Computed values

crystal & symmetry & theory & logarithmic volume derivative of the magnetic moment & K [GPa] \\
\hline
Ni₂CoTi₃P₆O₂₄ & #1 & r²SCAN+U & 0.00 & 139 \\
Co₂₁Nb₂B₆ & #225 & DFT (r2SCAN) & 1.49 & 243 \\